{"compound": "Mo", "space_group": "Im-3m", "system": "solute Ru on the (110) surface, (5 4 -1) vicinal without reconstruction, Ru adatoms on 11.5 Å wide terraces separated by steps running along [1-11], Ru–Ru spacing 8.1 Å parallel to the steps", "method": "RPBE on rescaled PBEsol geometries", "local magnetic moment on Ru [μB]": 0.0}
{"compound": "Ti2AlN", "space_group": "P6_3/mmc", "system": "diffusion of interstitial ruthenium", "method": "r2SCAN", "local magnetic moment on Ru in the most stable configuration [μB]": 0.0, "ΔV_rel (ground state) [Å³]": 11.7, "minimum Ru-Al distance in the ground state [angstrom]": 2.27, "minimum Ru-Ti distance in the ground state [angstrom]": 2.56}
{"compound": "Cu", "space_group": "Fm-3m", "system": "solute Ru on the (111) surface, unreconstructed, with the A step (close-packed, with a square microfacet), on the vicinal (557) surface with terraces 12.4 Å wide, one Ru per 7.6 Å of step, with Ru in place of a step-edge Cu atom", "method": "PBEsol", "local magnetic moment on Ru [μB]": 0.4}
{"compound": "Ti2N", "space_group": "P42/mnm", "system": "Ru migration by the vacancy mechanism, on Ti's site, paired with a vacancy of Ti", "method": "r2SCAN", "magnetic moment of Ru at the transition state [μB]": 0.64, "relaxation volume ΔV_rel at the transition state [Å³]": -1.5, "closest Ru-N contact in the saddle-point configuration [angstrom]": 2.08, "closest Ru-Ti contact in the saddle-point configuration [angstrom]": 2.51}